crystal	space group	case	method	remark	result
amorphous HfO2 with 6.7 OH per nm²	-	Mo(C6H6)2 adsorbed, 1.19 nm² cell, gas at 10 Pa	transition-state theory on optB88-vdW//r2SCAN+rVV10	not checked against measurements; a structure isn't fully relaxed; one patch of a glass that a learned potential made	log10(equilibrium coverage) of the molecularly adsorbed species at 250 °C, as a fraction of sites and with reactions neglected -1.5
TiSi2	Fddd	off-center Cl on Ti's site, with a the shortest axis and c the longest	RPBE	not checked against measurements	E_f − E_f,min for Cl sites, Ti-rich limit bounded by zero native defect formation energy 4.76 eV; E_f − E_f,min for Cl sites, Si-rich limit bounded by zero native defect formation energy 0.00 eV; formation energy above that of the most favorable Cl site, for chemical potentials at the middle of their allowed range 2.24 eV
hydroxylated α-cristobalite SiO2(101) surface with a single-silanol density of 4.9 OH/nm²	-	etch step (*O)2(*S)SiF + HF(g) + HF(g) → (*O)(*S)SiF2 + *OH + HF(g) (HF breaking the Si-O back bond, with a second HF as the proton's relay; S in place of one of the site's O neighbours), simulation cell with a 1.63 nm² cross-section parallel to the surface	RPBE//r2SCAN+rVV10	not checked against measurements	total adsorption energy of both molecules before reaction, negative if bound -0.67 eV; reaction energy from the separated reactants to the separated products 0.46 eV; E_rxn at the best site found, isolated reactants to isolated products -0.03 eV; energy change from the separated reactants to the products as adsorbed, desorption not included 0.13 eV
the gas-phase reaction Y(NEtMe)3 + H2O → Y(NEtMe)2(OH) + HNEtMe	-	-	r2SCAN-D4//PBE0-D3(BJ)	not checked against measurements	heat of reaction at 298 K (ΔH, negative if exothermic) -70.8 kJ mol⁻¹
the gas-phase reaction TiMeCl3 → TiMeCl2 + Cl	-	-	r2SCAN-D4//PBE0-D3(BJ)	-	reaction enthalpy for bond cleavage at 298 K 437.3 kJ mol⁻¹
dissociative ionization of gaseous SO2(OH) by electron impact to give SO2 + OH⁺ + 2 e⁻	-	-	ωB97M-V//ωB97X-D3(BJ)	not checked against measurements	thermochemical onset at 0 K 14.09 eV
bare Cu(111)	-	In atom (in C6H15InN; bonded to 2 C, and to 3 Cu of the surface) of reacted (3-dimethylaminopropyl)dimethylindium (split into C6H15InN (on Cu) and CH3 (on Cu)), coverage 1.14 per nm²	r2SCAN on r2SCAN+rVV10 geometries	other products may be lower	ground-state q_Bader(In) 0.85 e; Bader charge of In with the core hole (hole charge included) 0.87 e; ΔN_Bader of the adsorbate (core-hole state minus ground state, overestimates charge transfer) 0.96
amorphous indium gallium zinc oxide with an atomic ratio of In:Ga:Zn = 5:1:3	-	Ga atom (bonded to 5 O; 2.99 Å from the defect) at interstitial H (charge +1; as a hydroxyl; nearest metals Zn at 2.6 Å, In at 2.8 Å, Zn at 2.8 Å, In at 2.9 Å and Ga at 3.0 Å)	r²SCAN	not checked against measurements; a learned potential made the glass; includes a lasting rearrangement of the glass; without the cell's charged background, about 0.2 eV higher per unit of positive charge; with the core hole its sign may differ	initial-state gallium 1s core-electron binding energy minus its mean value in the film without defects 0.09 eV; Ga 1s binding energy shift in the initial-state approximation, relative to the same atom without the defect -0.15 eV
AuCu3-type LaSn3	-	monocrystalline, zero surface specularity, mean over crystallographic orientations	RPBE + a Boltzmann size-effect model	not checked against measurements; its bulk resistivity comes from a calculation that missed its lab check; the lattice has imaginary phonons at 295 K in one or more functionals	electrical resistivity at T = 295 K for a square cross-section interconnect line with 5 nm width 43.7 uOhm cm; electrical resistivity at T = 295 K for a square cross-section interconnect line with 10 nm width 33.5 uOhm cm; electrical resistivity at T = 295 K for a square cross-section interconnect line with 20 nm width 28.6 uOhm cm; electrical resistivity at T = 295 K for a square cross-section interconnect line with 50 nm width 25.8 uOhm cm
interstitial Cl in amorphous In-Zn oxide (In:Zn = 1:3)	-	at a site where it rests at charge -1 as a chloride ion, with Cl bonded to Zn at 2.37 Å, Zn at 2.56 Å, Zn at 2.73 Å, Zn at 2.74 Å, Zn at 2.79 Å, Zn at 2.84 Å, Fermi level at the conduction band minimum, against ½Cl2	HISS	a learned potential made the glass; not checked against measurements; one site in one model; includes a lasting rearrangement of the glass	defect formation energy E^f[X^q] for q = -1 -0.57 eV
V2B3	Cmcm	-	r2SCAN + Boltzmann transport	this method missed its lab check	electron mean free path λ along a at 295 K, from the ρλ product and the phonon-limited resistivity 8.12 nm; electron mean free path λ along b at 295 K, from the ρλ product and the phonon-limited resistivity 7.87 nm; phonon-limited electron mean free path at 295 K along the c axis, calculated as ρλ divided by the phonon-limited resistivity 7.74 nm; current-weighted electron MFP along a at 295 K 9.04 nm; current-weighted electron mean free path along the b axis at 295 K 8.71 nm; c-axis electron mean free path at 295 K (current-weighted average) 8.73 nm
Si in place of one Mo atom 4.6 Å below the Si-terminated hexagonal MoSi2(10-11) surface	-	-	rev-vdW-DF2	-	Si height above the topmost atoms of the clean surface -4.20 Å; displacement Δr of Si from its nominal lattice site 0.66 Å; distance from the Si atom to its nearest Si neighbor 2.42 Å; minimum Si–Mo interatomic distance 2.69 Å; AIM atomic charge q_Si -0.04 e; largest shift in a host atom's position 0.33 Å
polar orthorhombic (space group No. 29) ZrO2 co-substituted with Y (12.5% of cation sites) and Ce (6.25% of cation sites) plus compensating O-site vacancies (3.12% of O sites)	-	no applied stress, random alloy modelled by one Zr26Y4Ce2O62 SQS, single-domain, axis convention: 1 the longest axis, 3 parallel to P on the fluorite-referenced branch	r²SCAN	not checked against measurements; the polar phase is strongly distorted	elastic stiffness C44 63 GPa; elastic stiffness C55 60 GPa; elastic stiffness C66 79 GPa
aqueous cleavage of the Si-O bond of Si(OH)3-OCH3 (a cluster model of deposited SiO2) by water	-	associative pathway in pure water, 3 extra explicit H2O	LC-ωPBE-D3(BJ)/SMD//B3LYP-D4	this method missed its lab check	G(reactant complex) − G(separated reactants) at 25 °C 9.6 kJ mol⁻¹; ΔG of TS1 for Si-O bond formation at 25 °C with respect to the separate reactants 60.1 kJ mol⁻¹; free energy of intermediate 1 (adduct) at 25 °C with respect to the separated reactants 58.5 kJ mol⁻¹; G_rel of the 2nd TS (3 H transfers, T = 25 °C, zero at isolated reactants) 87.2 kJ mol⁻¹; Gibbs free energy of the second intermediate (adduct) relative to the separated reactants at 25 °C 55.0 kJ mol⁻¹; relative Gibbs energy of TS3 (Si-O scission, 25 °C, separated reactants = 0) 61.0 kJ mol⁻¹
gas-phase reaction AlH3(C2H4) → AlH3 + C2H4	-	-	a collision-limit estimate on ωB97M(2)//PBE0-D3(BJ)	not checked against measurements	log10 of the upper-bound first-order rate constant (s⁻¹) in the high-pressure limit at 200 °C 11.6; log10 of the upper-bound first-order rate constant (s⁻¹) in the high-pressure limit at 300 °C 12.4; log10 of the upper-bound first-order rate constant (s⁻¹) in the high-pressure limit at 400 °C 12.9
gaseous PdH	-	name: palladium monohydride	ωB97M-V without VV10//ωB97X-D3(BJ)	not checked against measurements	electronic contribution to the mean static polarizability 4.97 Å^3
one Ti atom on free-standing pristine monolayer 1T-ZrS2	-	where it lands	r2SCAN+rVV10	this method missed its lab check	distance of the atom from the monolayer mid-plane 2.33 Å
the aqueous equilibrium [RuO(HO2)(O2)(OH)(H2O)2] + H2O2 ⇌ [RuO(HO2)2(O2)(H2O)] + 2 H2O	-	ligand, in any protonation state: peroxide	PBE0-D3(BJ)/SMD//B3LYP-D4 with 12 explicit outer waters	not checked against measurements, and ωB97M-V/SMD's mean absolute error on binding constants is 1.8 log units; a ligand is largely a radical, so the oxidation state is only formal; a structure keeps a stray imaginary mode	log K at 25 °C 6.5
w-AlN:Sc with Sc at 8.33% of cation sites	-	(0001) thin film, in-plane biaxial strain 0%, one Al44Sc4N48 quasirandom supercell, homogeneous ferroelectric switching along the path through the planar h-BN-like configuration	HSE06 on r2SCAN+rVV10 geometries	-	theoretical energy band gap (at the transition state) 3.9 eV
gas-phase dissociative ionization e⁻ + Ru(Me-amd) → Ru + Me-amd⁺ (rearranged) + 2 e⁻	-	Me-amd: N,N'-dimethylacetamidinato	r2SCAN-D4//ωB97X-D3(BJ)	not checked against measurements; a ground state's spin is unsure; an atom's spin-orbit lowering may be too small	thermochemical onset at 0 K 10.96 eV
the aqueous cleavage of the Si-O bond of SiF3-OSi(OH)3 (a cluster model of SiO2) by HF	-	3 further explicit waters, etchant at 1 mol/L, associative path	B3LYP-D4/C-PCM	this method missed its lab check	Gibbs free energy at 25 °C of the upper point relative to the lower point (points taken from the ωB97M-V barrier) 34.7 kJ mol⁻¹
antipolar orthorhombic (Pbca) Hf0.5Zr0.5O2 with Y on 9.38% of the cation sites and P on 9.38% of the cation sites	-	stress-free, one quasi-random Hf13Zr13Y3P3O64 cell	r2SCAN+rVV10	-	effective CN of Y 6.6; mean bond length of yttrium atoms 2.280 Å; effective CN of Hf 6.3; mean bond length of hafnium atoms 2.117 Å; effective CN of Zr 6.4; mean bond length of zirconium atoms 2.134 Å
reaction NiH(tmeda)Cl* + H* → Ni(tmeda)Cl* + H2* on Ni(111)	-	tmeda: tetramethylethylenediamine	RPBE//rev-vdW-DF2	this method puts whole depositions too far uphill	reaction energy at infinite separation of the adsorbed species 0.72 eV
a-Al2O3 with an OH site density of 7.2 sites/nm²	-	reaction O-H* + MoCl5 → O-MoCl4* + HCl at a full inhibitor layer of benzotriazole (bound by benzotriazole + OH* → C6H4N3* + H2O; 3.6 per nm²), 1.11 nm² periodic slab, gas held at 10 Pa	transition-state theory on HSE06-D3(BJ)//r2SCAN+rVV10	not checked against measurements; a structure isn't fully relaxed; from a constrained structure, not a true saddle; one patch of a glass that a learned potential made; the slab has a lower form; with estimated vibrations	log10 of the rate constant from the adsorbed state in s⁻¹ at 400 °C -20.4
R3m InGaZnO4 with Be substituted for 6.25% of the Zn atoms (7.7×10²⁰ cm⁻³)	-	periodically doped crystal, Ga and Zn segregated by layer, neutral dopants, cell held at the pristine r2SCAN size and shape, no spin-orbit interaction	LAK on r2SCAN geometries	not checked against measurements	number of free charge carriers in the host bands per impurity atom 0.00
gas-phase reaction IrCp(C4H6) → Ir(C4H6) + Cp	-	C4H6: butadiene	PBE0-D3(BJ)	not checked against measurements	reaction enthalpy for bond cleavage at 298 K 522.0 kJ mol⁻¹; ΔS of reaction at T = 298 K and p = 1 bar 222 J/(mol K)
the reaction Ru(C2H5)Cp(CO)2* → RuCp(CO)2* + C2H5* on Ru(0001) precovered with 7.5 H per nm²	-	1.59 nm² cell	rev-vdW-DF2	this method missed its lab check on clean surfaces' barriers	activation barrier relative to the adsorbed reactant 0.61 eV; E_TS relative to the gas-phase reactant -1.99 eV; transition-state energy relative to that on the clean surface, both referenced to the gas phase 0.38 eV
one nickel atom incorporated on the tungsten sublattice of tetragonal WSi2 at 5.1 Å below the silicon-terminated (112) face	-	-	rev-vdW-DF2	this method missed its lab check on pure metals	E_sub (Ni replacing W, vs. solid W and FM solid Ni) 1.33 eV
the gas-phase ion-pair formation e⁻ + InMe3(PH3) → InMe3⁻ + PH3⁺ + e⁻	-	-	B2GP-PLYP-D3(BJ)//ωB97X-D3(BJ)	not checked against measurements	thermochemical onset at 0 K 9.84 eV
CH2-bridged OSG (SiCOH) with CH2 at 25% of the bridging sites (modeled as Si32C16O48H32)	-	reaction Si-C + H2 → Si-H + H-C of one molecule with one Si-C bond, one representative site, d(Si–C) = 1.86 Å, attacked Si bound to 2 O + 2 C, leaving C to 2 H + 2 Si, ∠Si–C–X = 107°, 110°, 115°	r2SCAN+rVV10	the glass is a bond-switching model	ZPE correction to the energy of the reactant complex (relative to the isolated molecule and pristine glass) 0.08 eV; reaction-energy zero-point correction ΔZPE (free gas and pristine glass as reference) 0.28 eV
hexagonal GaN	-	point defect Ti_{i}, charge +2, spin 1, about C3v symmetry, nucleus: N with 4 Ga at 1.98 to 2.02 Å and 1 Ti at 2.34 Å, 2.34 Å from the atom with the most spin, mean of 3 alike	HSE	-	isotropic part of the nitrogen-14 hyperfine tensor 2.85 MHz; ¹⁴N dipolar HFCC A_dip (A∥ = A_iso + 2A_dip) 0.84 MHz; ¹⁴N nuclear quadrupole coupling constant 0.64 MHz; quadrupolar asymmetry parameter η_Q 0.56; Voronoi spin population of the atom 0.042 electrons; s-orbital spin population in the atom's PAW sphere 0.002 electrons
amorphous In-Ga-Zn oxide (In:Ga:Zn = 2:1:2)	-	O atom (bonded to 1 Ga and 2 Zn; 4.00 Å from the defect) at an O vacancy (charge +2; the missing O was bonded to 3 In; nearest metals In at 2.2 Å, In at 2.9 Å, In at 3.0 Å, Zn at 3.1 Å and Ga at 3.6 Å)	HSE06 on r2SCAN geometries	such values missed their lab check; a learned potential made the glass	C_Q(¹⁷O) 5.05 MHz